BeFe<sub>2</sub>Ti<sub>3</sub> (space group P4/mmm, #123) was studied in r2SCAN meta-GGA, where its mean Bader basin volume (Ti) equals 10.1 Å³, its mean Bader basin volume (Fe) equals 16.7 Å³ and its mean Bader basin volume (Be) equals 12.3 Å³. HfCuAs2 (space group P4/nmm) was studied in r2SCAN meta-GGA, where its nearest neighbours (Cu–As) equals 2.52 Å, its nearest neighbours (As–As) equals 2.66 Å and its nearest neighbours (Hf–As) equals 2.79 Å. Within r2SCAN shifted to the HSE06 gap, NbTlB<sub>2</sub>O<sub>6</sub> (space group Pna2<sub>1</sub>, #33) is found to have a refractive index at 589 nm (along a) of 2.00, a refractive index at 589 nm (along b) of 1.98 and a refractive index at 589 nm (along c) of 1.97. NpPbNa<sub>2</sub>I<sub>8</sub> (space group P2/m, #10) was studied in r2SCAN+U, where its electrons per atom (filled shells, Pb 6s) equals 2.0, its band centre from the valence band top (filled shells, Pb 6s) equals -7.13 eV, its electrons per atom (filled shells, Pb 6p) equals 1.5, its electrons per atom (filled shells, Np 6d) equals 2.3, its electrons per atom (filled shells, Np 5f) equals 3.9 and its band centre from the valence band top (filled shells, Np 5f) equals -2.10 eV. Hg<sub>2</sub>CuRbI<sub>6</sub> (space group P1, #1) was studied in r2SCAN+rVV10, where its field gradient Vzz (Rb) equals -0.67 ×10²¹ V/m², its field gradient's asymmetry (Rb) equals 0.95, its quadrupole coupling size (Rb) equals 2.16 MHz, its highest NQR line (Rb) equals 1.23 MHz, its field gradient Vzz (Cu) equals 1.81 ×10²¹ V/m² and its field gradient's asymmetry (Cu) equals 0.66. Within r2SCAN meta-GGA, ZnPdLaCa (space group Amm2, #38) is found to have an elastic constant (C11) of 64.9 GPa, an elastic constant (C12) of 41.1 GPa, an elastic constant (C13) of 49.2 GPa, an elastic constant (C22) of 62.2 GPa, an elastic constant (C23) of 39.6 GPa and an elastic constant (C33) of 53.3 GPa. Ca2Cu(PO4)2 (space group P-1) was studied in r2SCAN meta-GGA, where its formation energy equals -2.7 eV/atom. Within r2SCAN+rVV10, CaLa2SbN (space group P4/mmm) is found to have an electrons per atom (filled shells, Sb 5p) of 3.9, a band centre from the Fermi level (filled shells, Sb 5p) of -3.17 eV, an electrons per atom (filled shells, N 2p) of 4.1 and a band centre from the Fermi level (filled shells, N 2p) of -3.43 eV. Within r2SCAN meta-GGA, Ag<sub>2</sub>PtBa<sub>4</sub> (space group C2/m, #12) is found to have an elastic constant (C46) of 1.2 GPa. Within r2SCAN meta-GGA, ZnHg<sub>2</sub>O<sub>3</sub> (space group Cmc2<sub>1</sub>, #36) is found to have a reflectance (450 nm) of 18 %, a reflectance (550 nm) of 18 %, a reflectance (633 nm) of 19 % and a reflectance (650 nm) of 19 %. Within r2SCAN+rVV10, Dy<sub>2</sub>RbCl<sub>7</sub> (space group Pnma, #62) is found to have an electrons per atom (filled shells, Rb 4p) of 6.0, a band centre from the valence band top (filled shells, Rb 4p) of -8.33 eV, an electrons per atom (filled shells, Dy 5d) of 1.7, an electrons per atom (filled shells, Cl 3p) of 5.5 and a band centre from the valence band top (filled shells, Cl 3p) of -1.33 eV. Within r2SCAN meta-GGA, OsTc<sub>4</sub>Ta<sub>5</sub> (space group P4/mmm, #123) is found to have a colour CIELAB (L*) of 82, a colour CIELAB (a*) of -2, a colour CIELAB (b*) of 2 and a colour CIELAB (C*) of 3. Within r2SCAN meta-GGA, La<sub>2</sub>SiO<sub>4</sub>Te (space group Pbcm, #57) is found to have a shear modulus of 47.9 GPa, a Young's modulus of 125 GPa, a Poisson ratio of 0.31, a density of 6.12 g/cm³, a hydrostatic bulk modulus of 108 GPa and a universal anisotropy index of 0.16. Within r2SCAN meta-GGA, Zr<sub>5</sub>HfSc<sub>6</sub> (space group C2/m, #12) is found to have a colour CIELAB (L*) of 77, a colour CIELAB (a*) of 4, a colour CIELAB (b*) of 2 and a colour CIELAB (C*) of 5. Au<sub>2</sub>Gd (space group I4/mmm, #139) was studied in r2SCAN meta-GGA, where its states at the Fermi level equals 0.40 per eV per atom. Within r2SCAN meta-GGA, Cd<sub>3</sub>CaO<sub>4</sub> (space group Cmmm, #65) is found to have a formation energy of -1.8 eV/atom.